| Crystal | Symmetry | Functional | Relaxed volume (MLIP only) [Å^3/atom] | MLIP formation energy of the MLIP-relaxed structure [eV/atom] | Energy above hull after MLIP-only relaxation [meV/atom] |
|---|---|---|---|---|---|
| orthorhombic CaTe₂Cl | Cmcm | a learned potential, which relaxed it where DFT didn't | 27.93 | -1.388 | 127 |
| tetragonal SrRh₄As₄ | I4/m | a learned potential, which relaxed it where DFT didn't | 18.51 | -0.558 | 165 |
| tetragonal CaRuN₂ | P4/mmm | a learned potential, which relaxed it where DFT didn't | 12.28 | -0.285 | 130 |
| hexagonal LuMgCd | P6̄m2 | a learned potential, which relaxed it where DFT didn't | 23.55 | -0.182 | 33 |
| cubic MgPdZnGe | F4̄3m | a learned potential, which relaxed it where DFT didn't | 15.61 | -0.254 | 201 |
| hexagonal ZrB | P6₃/mmc | a learned potential, which relaxed it where DFT didn't | 13.67 | -0.759 | 51 |
| tetragonal Zr₄PdSb | I422 | the learned potential PET-MAD, at its own relaxed structure and not DFT's | 21.75 | -0.603 | 27 |
| orthorhombic TiO₃H₂ | Cmm2 | the learned potential PET-MAD, at its own relaxed structure and not DFT's | 10.69 | -2.059 | 134 |
| monoclinic Rb₂NaNbO₄ | P2₁ | a learned potential, which relaxed it where DFT didn't | 19.23 | -2.375 | 21 |
| tetragonal ScCoAl₅ | P4/mmm | a learned potential, which relaxed it where DFT didn't | 15.98 | -0.481 | -2 |
| hexagonal RbNaGa₂As₂ | P6̄m2 | the learned potential PET-MAD, at its own relaxed structure and not DFT's | 24.39 | -0.481 | 32 |
| LaZrP2 | R-3m | a learned potential, which relaxed it where DFT didn't | 21.91 | -1.608 | 33 |
| tetragonal Rb₂CuBF₆ | I4̄2m | the learned potential PET-MAD, at its own relaxed structure and not DFT's | 17.07 | -2.759 | 77 |
| CaAcNiN | Cmcm | the learned potential PET-OMATPES, at its own relaxed structure and not DFT's | 20.93 | -0.670 | 50 |
| tetragonal TiCu₂Si₂ | I4/mmm | a learned potential, which relaxed it where DFT didn't | 13.49 | -0.236 | 91 |
| trigonal Rh₂CuH₃ | P3̄m1 | a learned potential, which relaxed it where DFT didn't | 7.77 | 0.036 | 44 |
| orthorhombic Lu₂RuCCl₂ | Immm | a learned potential, which relaxed it where DFT didn't | 18.68 | -1.225 | 331 |
| trigonal ReTcZn | P3̄m1 | a learned potential, which relaxed it where DFT didn't | 14.43 | -0.012 | 38 |
| orthorhombic NaPtO₂ | Pmmm | the learned potential PET-MAD, at its own relaxed structure and not DFT's | 11.71 | -1.033 | 135 |
| rhombohedral Y₄Ir₃ | R3̄m | a learned potential, which relaxed it where DFT didn't | 22.10 | -0.794 | 7 |
| tetragonal LaNiPb₃ | I4mm | the learned potential PET-OMATPES, at its own relaxed structure and not DFT's | 26.61 | -0.340 | 112 |
| hexagonal NaGaTi₂O₂ | P6̄m2 | a learned potential, which relaxed it where DFT didn't | 12.42 | -1.916 | 53 |
| orthorhombic Zr₅Sn | Cmmm | a learned potential, which relaxed it where DFT didn't | 22.23 | -0.270 | 29 |
| hexagonal HfSb | P6/mmm | a learned potential, which relaxed it where DFT didn't | 24.92 | -0.464 | 257 |